r2SCAN meta-GGA predicts that KRuRhAs₂ [I4̄m2] has an unscreened Drude plasma frequency ħω_p of 2.84 eV, an unscreened plasma energy (minimum over polarisation directions) of 1.21 eV, a lowest-energy plasmon of 0.78 eV, an optical transparency window width ΔE above the plasmon of 0.00 eV, a solar absorptance of an opaque sample of 60 % and a T_vis of a 10 nm film of 28 %.
r2SCAN+rVV10 predicts that YPSe₂S₂ [P1̄] has an elastic constant C45 of 0.5 GPa, an elastic constant C46 of -2.9 GPa and an elastic constant C56 of 1.9 GPa.